Computed values

DFT-r2SCAN predicts that Sc2Zr3 (space group R-3m) has a modulus of elasticity in shear of 27.9 GPa, a Young's modulus of elasticity of 74.1 GPa, a Poisson's ratio σ of 0.33, a ρ_calc of 5.08 g/cm3, a bulk modulus −V(∂P/∂V) of 71.4 GPa and an A^U of 2.2.
DFT-r2SCAN gives HfRu4Zn2Ge (space group P4/mmm) a partial DOS of Hf 5d states at EF per eV and Hf atom of 0.21, a partial DOS of Ru 4d states at EF per eV and Ru atom of 1.20, a partial DOS of Zn 3d states at EF per eV and Zn atom of 0.043, a partial DOS of Ge 4s states at EF per eV and Ge atom of 0.005 and a partial DOS of Ge 4p states at EF per eV and Ge atom of 0.15.
DFT-r2SCAN predicts that HfZr (space group Pmma) has an intraband plasma frequency of 4.04 eV, an RMS Fermi velocity of 4.72 ×10⁵ m/s, a ρ0λ product of 14.9 ×10⁻¹⁶ Ω m², a lowest plasma frequency ωp of 3.87 eV, an ωp,max of 4.26 eV and a ρλ along the most favorable axis of 12.4 ×10⁻¹⁶ Ω m².
DFT-r2SCAN gives Li2GeV2SiO10 (space group Pm) an electron DOS effective mass of 7.1 m₀, a CB effective density of states at 300 K of 4.8e+20 per cm³, an energy separation between the two lowest conduction bands of 0.04 eV, an effective mass (holes) of 2.2 m₀, a hole density-of-states effective mass of 2.8 m₀ and an effective density of states for holes at T = 300 K of 1.2e+20 per cm³.